trigonal Zr₂C (dizirconium carbide) [No. 164] | optB88-vdW (remark: doubtful) | average electron speed at the Fermi level 2.833 10⁵ m/s
cubic Ca₃Zn [No. 221] | DFT-LDA (remark: doubtful) | average electron speed at the Fermi level 2.559 10⁵ m/s
Cu3Au-type VPt₃, uniaxial strain ∥ [111]: -2% | DFT (PBEsol) (remark: doubtful) | average electron speed at the Fermi level 2.530 10⁵ m/s
orthorhombic W₂IrRu [No. 65] | DFT (PBEsol) (remark: doubtful) | average electron speed at the Fermi level 5.600 10⁵ m/s
NiAs-type scandium monotelluride, uniaxial strain ∥ [11̄00]: +2% | HSE06 hybrid DFT (remark: doubtful) | average electron speed at the Fermi level 4.561 10⁵ m/s
tetragonal Ni₂AuSi [No. 123], lattice parameters set to Ni₂AuGa values | SCAN | average electron speed at the Fermi level 3.289 10⁵ m/s
Pt3Cu [Cmmm] | rSCAN (remark: doubtful) | average electron speed at the Fermi level 4.936 10⁵ m/s
tetragonal MgLaAl₂ [No. 123] | HSE06 hybrid DFT (remark: doubtful) | average electron speed at the Fermi level 7.365 10⁵ m/s
orthorhombic SrPtSb₂ [No. 65] | OFR2 (remark: doubtful) | average electron speed at the Fermi level 5.127 10⁵ m/s
cubic ordered Hf₀.₅Ti₀.₅Ru [No. 225], (001) biaxial strain, ε = +1.2% | rSCAN (remark: doubtful) | average electron speed at the Fermi level 4.942 10⁵ m/s
cubic LiCu₃ [No. 221], [110]–[001] shear strain: +1.2% | vdW-DF2 (remark: doubtful) | average electron speed at the Fermi level 7.896 10⁵ m/s
kotulskite (palladium monotelluride), +2.4% uniaxial deformation along [11̄00], cell otherwise fixed | r²SCAN+rVV10 (remark: doubtful) | average electron speed at the Fermi level 5.743 10⁵ m/s